Crystal  System  Method  Remark  ZPE-uncorrected reaction energy (electronic energies only) [eV]  ΔG at 200 °C with each gas at 1 bar [eV]  ΔG at 300 °C with each gas at 1 bar [eV]  ΔG at 400 °C with each gas at 1 bar [eV]
the reaction Cu(acac)2(g) + SiH(CH3)3(g) → Cu(s) + Si(CH3)3(OC(CH3)(CHC(CH3)(O)))(g) + Hacac(g)  Hacac: acetylacetone (enol), acac: acetylacetonate  rev-vdW-DF2  this method missed its lab check, putting depositions too far uphill  -1.54  -1.59  -1.61  -1.63
reaction of WOCl4(g) with 2 Al(CH3)3(g) to give W(s), 2 Al(CH3)Cl2(g), CO(g) and 3 CH4(g)  -  RPBE//rev-vdW-DF2  this method missed its lab check, putting depositions too far uphill  -3.12  -4.80  -5.14  -5.47
the reaction Ti(CH3)2Cp2(g) + 2 SiH3CH3(g) → TiSi2(s) + 2 CpH(g) + 4 CH4(g)  -  rev-vdW-DF2  this method missed its lab check, putting depositions too far uphill  -2.02  -3.54  -3.90  -4.25
reaction MoH2Cp2(g) + 2 SiH4(g) → MoSi2(s) + CpH(g) + 3/2 C2H4(g) + C2H2(g) + 3 H2(g)  -  optB88-vdW//rev-vdW-DF2  this method missed its lab check, putting depositions too far uphill  0.72  -1.62  -2.11  -2.60
reaction NiCp2(g) → Ni(s) + 5/3 C6H6(g)  -  RPBE//rev-vdW-DF2  this method missed its lab check, putting depositions too far uphill  -2.29  -2.55  -2.61  -2.67
reaction Zr(CH3O)(MeCp)2(CH3)(g) + 2 SiH3CH3(g) → ZrSi2(s) + MeCpH(g) + cyclo[C(CH2)CHCHCHCH](g) + 3/2 C2H4(g) + HCHO(g) + 5 H2(g)  MeCpH: 1-methylcyclopentadiene  rev-vdW-DF2  this method missed its lab check, putting depositions too far uphill  6.07  1.44  0.62  -0.19
reaction Pt(CH2CHCH2)2(g) + O3(g) → Pt(s) + 2 CH2CCH2(g) + O2(g) + H2O(g)  -  rev-vdW-DF2  this method missed its lab check, putting depositions too far uphill  -1.92  -3.65  -3.98  -4.31
reaction CoCp(CO)2(g) + 5 NH3(g) → Co(s) + 5 HCN(g) + 2 CO(g) + 15/2 H2(g)  -  rev-vdW-DF2  this method missed its lab check, putting depositions too far uphill  11.81  4.44  3.29  2.12